Formula, Symmetry, Case, Method, Softest optical mode frequency at q = 0 (negative if unstable) [cm⁻¹], Mean clamped-ion dielectric constant, Directionally averaged long-wavelength refractive index
Sr2AsCl, "R-3m, no. 166", +1% biaxial strain in the (0001) plane, DFT-PBEsol, 83.68, 5.949, 2.439